When the point defect Co(Si) in Ir2Ni4GaSi (space group P-4m2) (1 in 4) is calculated with DFT (r2SCAN), the density of states within about 0.4 eV of the Fermi level is 0.715 states/eV per atom, the spin polarisation near the Fermi level is -48.28 %, the net spin moment of the cell is 14.39 μB and the largest spin moment on one atom is 2.091 μB.
When Ti2Ta5Nb (space group I4/mmm) is calculated with HISS, the density of states within about 0.4 eV of the Fermi level is 1.183 states/eV per atom.
When the point defect Sn(Pd)[0] (12-fold site) in Pd5SnGe (space group P4/mmm) (28-atom cell) is calculated with BEEF-vdW, the density of states within about 0.4 eV of the Fermi level is 0.332 states/eV per atom.
When the point defect Cd(Au) in α-TiAu (1 in 16) is calculated with DFT (PBEsol), the density of states within about 0.4 eV of the Fermi level is 0.587 states/eV per atom.
We ran SOGGA on LaIr2O6 (space group P-31m) and found that its density of states within about 0.4 eV of the Fermi level is 0.626 states/eV per atom, its spin polarisation near the Fermi level is -12.99 % and its largest spin moment on one atom is 0.807 μB.
When the point defect Sr(Ca) in CaAgZn4 (space group F-43m) (1 in 4) is calculated with optPBE-vdW, the density of states within about 0.4 eV of the Fermi level is 0.397 states/eV per atom.
When a neutral Pt vacancy in NbPtCu4 (space group F-43m) (24-atom cell) is calculated with DFT (PBEsol) (remark: doubtful: the average over energy may be far from the value at the Fermi level itself, and can even change the other way), the density of states within about 0.4 eV of the Fermi level is 0.529 states/eV per atom.
When Hf3Zr2Ti2N7 (space group C2/m) is calculated with DFT (r2SCAN), the density of states within about 0.4 eV of the Fermi level is 0.387 states/eV per atom, the shear modulus (Hill average) is 168.1 GPa, the Young's modulus (Hill average) is 418.0 GPa and the Poisson's ratio (Hill average) is 0.244.
We ran optPBE-vdW on Ti2Ir5Rh (space group I4/mmm) and found that its density of states within about 0.4 eV of the Fermi level is 0.809 states/eV per atom and its energy of mixing from TiIr3 and TiRh3 in the Pm-3m structure is -2.782 meV/atom.
When the point defect Rh(Cu)[0] in LaRh2Cu4 (space group I4/mmm) (28-atom cell) is calculated with DFT (PBEsol), the density of states within about 0.4 eV of the Fermi level is 0.780 states/eV per atom.
When CrV2WN4 (space group P-6m2) is calculated with hybrid DFT (HSE06), the density of states within about 0.4 eV of the Fermi level is 0.397 states/eV per atom.
We ran TM on Ba3MgO (space group Pm-3m) and found that its density of states within about 0.4 eV of the Fermi level is 0.969 states/eV per atom.